{"compound": "a-SiO2 (4.1 OH/nm²)", "system": "N atom (in C3H9HfNO; bonded to 2 C and Hf) of the adsorbed product of the step (O)2Hf(NEtMe)2* + H2O → (O)2Hf(NEtMe)(OH)* + HNEtMe (earlier: Hf(NEtMe)4 binds at O-H and loses NEtMe as HNEtMe, then the grafted group loses NEtMe as HNEtMe to another O-H), adsorbed at an areal density of 0.69/nm²", "method": "r²SCAN+rVV10", "remark": "one small patch, and a learned potential made the glass; the surface is metastable, as it has a lower form; the product may have lower forms", "interatomic distance between bonded N and C atoms [Å]": 1.46, "interatomic distance between bonded N and Hf atoms [Å]": 2.00, "Δz above the uppermost heavy atom of the adsorbate-free surface [Å]": -0.3}
{"compound": "bare TiN (100) substrate", "system": "N atom (bonded to 2 C and Si) of intact adsorbed SiH(NMe2)3, adsorbed at an areal density of 0.86/nm²", "method": "r²SCAN+rVV10", "interatomic distance between bonded N and C atoms [Å]": 1.45, "interatomic distance between bonded N and Si atoms [Å]": 1.75, "Δz above the uppermost heavy atom of the adsorbate-free surface [Å]": 3.4}
{"compound": "clean W(110) surface", "system": "N atom (in C2H6N; bonded to 2 C, and to 2 W of the surface) of the adsorbed product of the step Ti(NMe2)4 → Ti(NMe2)3* + NMe2*, adsorbed at an areal density of 0.88/nm²", "method": "r²SCAN+rVV10", "remark": "the product may have lower forms", "interatomic distance between bonded N and C atoms [Å]": 1.47, "shortest adsorbate–surface N–W distance [Å]": 2.20, "distance from N to the farthest surface W atom bonded to it [Å]": 2.22, "Δz above the uppermost heavy atom of the adsorbate-free surface [Å]": 1.8}
{"compound": "bare Ir(111)", "system": "N atom (in C6H18N3Sn; bonded to 2 C and Sn) of reacted Sn(NMe2)4 (split into C6H18N3Sn (on Ir) and C2H6N (on Ir)), coverage 0.98 per nm²", "method": "r²SCAN+rVV10", "remark": "other products may be lower", "interatomic distance between bonded N and C atoms [Å]": 1.45, "interatomic distance between bonded N and Sn atoms [Å]": 2.06, "Δz above the uppermost heavy atom of the adsorbate-free surface [Å]": 4.4}